Simulation summary

Task: estimate the r2SCAN result for V_O + F near the interface of a-Al2O3 on bixbyite In2O3(001) (2.4 Å from interface 1, on the bixbyite In2O3 side) (remark: one site in one model; not checked against measurements).
Answer: binding energy (positive if bound) relative to interstitial F 7.2 Å into the bixbyite In2O3 (Fermi level at the VBM of bixbyite In2O3) 1.92 eV, binding energy (positive if bound) relative to interstitial F 7.2 Å into the bixbyite In2O3 (Fermi level at mid-gap of bixbyite In2O3) 3.04 eV and binding energy (positive if bound) relative to interstitial F 7.2 Å into the bixbyite In2O3 (Fermi level at the CBM of bixbyite In2O3) 3.04 eV